formula  space group  method  magnetic moment per atom [μB/atom]
Bi<sub>2</sub>GeTeO<sub>8</sub>  #2  r2SCAN  0.00
LaAu2Sn  Fm-3m  r2SCAN  0.00
MgAgAu  #194  r2SCAN  0.00
TaRe<sub>3</sub>  #223  PBE  0.00
NaAlH4  I41/amd  r2SCAN  0.00
BaTa<sub>2</sub>O<sub>3</sub>(AsO<sub>4</sub>)<sub>2</sub>  #166  r2SCAN  0.00
LiMnFeO<sub>3</sub>  #21  r2SCAN+U  0.00
TlAsF<sub>6</sub>  #225  r2SCAN  0.00